| Formula | Method | Remark | Energy barrier for Cl interstitial or interstitialcy migration along [001] [eV] |
|---|---|---|---|
| Cl diffusion along the Σ17 (410)[001] symmetric tilt grain boundary in fcc Cu | RPBE | the same calculation in r2SCAN missed its lab check; may depend on the cell's width | 0.62 |